Within transition-state theory on rev-vdW-DF2//r2SCAN+rVV10 (no better than guessing on published processes), the initial uptake of (2,4-dimethylpentadienyl)(ethylcyclopentadienyl)ruthenium after the inhibitor acetic acid (100 Pa; a full layer wherever it stays) on pristine Ru(0001) against a methylated amorphous SiO2 model of SiOCH bearing 2.8 Si-CH3 and 1.4 OH groups per nm² (precursor at 10 Pa) (remark: this method missed its lab check on sticking probabilities; first steps on ideal surfaces, not a film's selectivity; one patch of a glass that a learned potential made; the slab may have a lower form; this approach missed its lab check on selectivity; uptake on Ru(0001) is rough; uptake on SiOCH may be too low) is found to have a log10 of the relative uptake rate on Ru(0001) versus SiOCH at 150 °C of -24.8, a log10 of the relative uptake rate on Ru(0001) versus SiOCH at 250 °C of -21.2 and a log10 of the relative uptake rate on Ru(0001) versus SiOCH at 350 °C of -18.2.